First-principles data

Calculations on Hf₂PbSrO₆ (Cm, #8) with hybrid DFT (HSE06) yield a calculated band-gap energy of 3.77 eV.
With PBEsol+DMFT, we obtain for Sc substituting for Fe in L12 FePd3 (Pm-3m) (1 in 8) a maximum long-time d-shell magnetic moment in the paramagnetic phase of 2.986 μ_B and a maximum instantaneous local moment of a d shell of 3.101 μ_B.
Calculations on the neutral Va_Ge defect (next to 3 Te) in Ge₂Bi₂STe₄ (R3m, #160) (supercell of 36 atoms) with hybrid DFT (HSE06) yield a calculated widest gap in the density of states around EF of 0.626 eV and a calculated energy separation between the highest filled and lowest empty states of 0.000 eV.
Calculations on the (11-20) surface of Nb₄GeC₂Sb (P-6m2, #187) (6.5 Å thick) with DFT (r2SCAN) yield an average nearest-neighbor distance of 2.276 Å, a height difference between the highest and lowest nuclei in the film of 5.801 Å and a smallest interatomic separation of 2.082 Å.
Calculations on the Zn_Ga defect (next to 1 P and 3 Sb) in ordered In₀.₂₅Ga₀.₇₅P₀.₇₅Sb₀.₂₅ (P3m1, #156) (on 1 of 12 sublattice sites) with HSE12s (remark: doubtful) yield a net spin magnetisation per cell of 0.000 μ_B and a highest spin moment of any atom of 0.000 μ_B.
Calculations on Cd substituting for Ga in In2Ga2PAs3 (P-4m2) (1 in 8) with DFT (r2SCAN) yield a substitution energy E_sub of 1.11 eV.
Calculations on ordered Sr₀.₈Ca₀.₂O (I4/m, #87) with DFT (r2SCAN) yield a mh* (harmonic average over directions) of 0.906 m0.
Calculations on ordered Ta₀.₅Nb₀.₅W (Fm-3m, #225) with r2SCAN+SOC yield a density of states N(E) averaged over approximately EF ± 0.2 eV of 0.710 states/eV per atom and a mean Fermi velocity ⟨vF⟩ of 6.647 10⁵ m/s.
With HSE12s, we obtain for the (010) surface of RaAg2SnS4 (I222) (7.2 Å film) (remark: doubtful: it includes the strain energy of another functional's geometry) a specific surface energy of 0.22 J/m².
Calculations on the Br_Se defect (next to 2 Ge and 1 Sn) in a sheet of ordered Sn₀.₅Ge₀.₅Se (on 1 of 16 sublattice sites) with DFT (PBEsol) (remark: doubtful) yield an E_vac − EF of 3.74 eV.
With HSE06+D3(BJ), we obtain for the Sb_Bi defect (3-fold site) in BiAt (C2/m, #12) (on 1 of 12 sublattice sites) a calculated widest gap in the density of states around EF of 0.793 eV and a calculated energy separation between the highest filled and lowest empty states of 0.793 eV.
With DFT (r2SCAN), we obtain for Ta3Cr (P4/mmm) a cell parameter a of 3.157 Å and a lattice parameter c of 6.588 Å.
Calculations on Pd8SnAs2 (P-1) with DFT (PBEsol) yield a heat of formation of -0.44 eV atom⁻¹.
With AM05, we obtain for Li₄S₃OH₄ (Pm, #6) an atomic volume of 13.7 Å³/atom.
With DFT (r2SCAN), we obtain for the (010) surface of SnY₄Te₄ (C2/m, #12) (6.4 Å thick) an E_vac − EF of 3.93 eV.
With r2SCAN+D3(BJ)-ATM, we obtain for the neutral Gaᵢ defect in Ga₅InMg₆ (C2/m, #12) (supercell of 24 atoms) a density of states N(E) averaged over approximately EF ± 0.4 eV of 0.332 states/eV per atom.
With DFT (PBEsol), we obtain for Pd₈Si (I4/mmm, #139) an atomic volume of 14.3 Å³/atom.
With DFT (r2SCAN), we obtain for the neutral Va_Ga defect (next to 1 Ga and 3 S) in a sheet of ordered GaTe₀.₅S₀.₅ (supercell of 48 atoms) a geometric thickness (center to center of the outermost atoms) of 4.790 Å, an average outward breathing displacement of the defect's nearest neighbours of 0.298 Å and a largest atomic shift in the host crystal of 0.710 Å.
Calculations on TaNb3N4O4 (C2) with hybrid DFT (HSE06) (remark: doubtful: it includes the strain energy of another functional's geometry) yield an excess enthalpy over a mechanical mixture of I41md TaNO and I41md NbNO of -0.018 meV/atom.
With hybrid DFT (HSE06), we obtain for the (110) surface of MgRuNiAl (F-43m) (16.8 Å film) a calculated band-gap energy of 0.00 eV.
Calculations on CdLiAgSiSeS₃ (P1, #1) with PET-OMAD-S+D3(BJ) (machine-learned potential) yield an incompressibility of 56 GPa.
Calculations on Au₃Sc (Pmmn, #59) with DFT-LDA yield a density of states N(E) averaged over approximately EF ± 0.2 eV of 0.413 states/eV per atom.
With r2SCAN+D3(BJ), we obtain for a 2D form of ordered W₀.₅Mo₀.₅S₀.₅Se₁.₅ (P2/m, #10) (1-layer) a cleaving energy of 0.46 J/m².
With DFT (r2SCAN), we obtain for the (11-20) surface of AlHgSCl (P3m1, #156) (3.6 Å thick) an ionization energy of 5.29 eV.